Simulation summary

We ran HSE06 on MoO₈V₂ (space group Cmm2) (ε_[001] = -1%, uniaxial) (remark: doubtful: it relaxed to a cell whose proportions differ from the given one's by over 8%) and found that its theoretical band gap Eg is 2.66 eV.

When AuIr₃Sr₂ (space group R-3m) is calculated with PBEsol, the theoretical band gap Eg is 0.00 eV.

We ran HSE03 on MoPt₂W (space group P4/mmm) and found that its theoretical band gap Eg is 0.00 eV.

We ran SCAN on AuBiLaNa (space group F-43m) and found that its theoretical band gap Eg is 0.26 eV.

When Al5P2Sb3 (space group C2) is calculated with HSE12s+SOC, the theoretical band gap Eg is 1.59 eV.

We ran LDA on CuGaTe₄Zn₂ (space group I-42m) (same cell size and shape as CuCd₂GaTe₄) and found that its theoretical band gap Eg is 0.28 eV.

When SnSi3 (space group P-4m2) (at 2 GPa) is calculated with HSE06, the theoretical band gap Eg is 0.71 eV.

We ran r2SCAN on BaAgSi (space group P63/mmc) and found that its theoretical band gap Eg is 0.00 eV.